Calculated properties

Task: estimate the MACE-MPA-0 (machine-learned potential) result for EuIn4(110) surface [C2/m] (film thickness 8.8 Å).
Answer: γ_surf 0.6 J/m^2

Q: What does SCAN+rVV10 give for a neutral native silver interstitial (Ag_i) in Ag2CdS4Sn [Pm] (32-atom simulation cell, with respect to the elemental phases) (remark: doubtful: it includes the strain energy of another functional's geometry)?
A: The defect formation energy is 0.6 eV.

Task: estimate the vdW-DF result for scandium substituting for yttrium (Sc_Y) in GaIr2SiY [P4/nmm] (1-in-8 replacement) (remark: doubtful: it includes the strain energy of another functional's geometry).
Answer: substitution energy 0.5 eV

Task: estimate the TM result for cobalt substituting for nickel (Co_Ni) in O1-NiO2 [P-3m1] (1-in-18 replacement).
Answer: net spin magnetisation per cell 1 μ_B and maximum spin magnetic moment on a single atom 0.773 μ_B

Q: What does PBEsol give for phosphorus substituting for carbon (P_C) in C2SiTi [P-4m2] (12.5% P doping) (remark: doubtful)?
A: The net spin magnetisation per cell is 0.184 μ_B and the maximum spin magnetic moment on a single atom is 0.026 μ_B.

Task: estimate the r2SCAN result for the neutral lithium interstitial (Li_i) in As4Ca5P4 [C2/m] (26 atoms/cell).
Answer: largest displacement of a host atom 0.423 Å

Q: What does r2SCAN+SOC give for MoNb(100) surface [P4/nmm] (film thickness 4.5 Å)?
A: The γ_surf is 2.7 J/m^2.

Q: What does PBEsol give for indium substituting for gallium (In_Ga) in CoGaPdTi [F-43m] (1-in-8 replacement) (remark: doubtful)?
A: The a-axis length is 6.015 Å, the doped-site bond distance d_avg, averaged over the 8 nearest neighbours is 2.688 Å and the relative variation of the volume per atom is 1.765 %.

Q: What does PBEsol give for the (100) surface of perovskite SrHfS3 [Pnma] (10.6 Å film)?
A: The electron affinity χ is 4.5 eV.

Task: estimate the r2SCAN result for BiCsKLaSe4 [P2/m].
Answer: ΔEf -1.5 eV/atom

Q: What does MACE-MPA-0 (machine-learned potential) give for the neutral nitrogen interstitial (N_i) in CaIn5Pd [P4/mmm] (28-atom simulation cell, with respect to the elemental phases)?
A: The defect formation energy is 0.4 eV.

Q: What does PET-OMat-S (machine-learned potential) give for SiTa3V2 [Cmmm]?
A: The isotropic shear modulus μ (Hill approximation) is 46.10 GPa, the Young's modulus (Voigt–Reuss–Hill average) is 127.6 GPa, the highest zone-center phonon frequency of the computed cell is 312.9 cm-1, the energy of mixing ΔE_mix (reference states: V5Si and Ta5Si, both in space group Cmmm) is 29.16 meV per atom, the Poisson's ratio from the Hill-averaged bulk and shear moduli is 0.384 and the polycrystalline P-wave velocity is 4.555 km/s.

Q: What does mBEEF give for iodine substituting for selenium (I_Se) (site 1 of 2) in Ir4LaSe8 [R-3m] (1-in-16 replacement)?
A: The density of states within about 0.4 eV of the Fermi energy is 0.296 states/eV per atom.

Task: estimate the r2SCAN result for the neutral helium interstitial (He_i) in BaF6InV [P3m1] (27-atom simulation cell, with respect to the elemental phases).
Answer: defect formation energy 0.7 eV

Q: What does HSEsol give for Cu2NiPd(11-20) surface [R-3m] (film thickness 3.9 Å) (remark: doubtful: it includes the strain energy of another functional's geometry)?
A: The γ_surf is 1.8 J/m^2.

Q: What does r2SCAN+D3(BJ) give for Cu2P2Sn(10-11) surface [P-3m1] (film thickness 5.9 Å)?
A: The γ_surf is 0.8 J/m^2.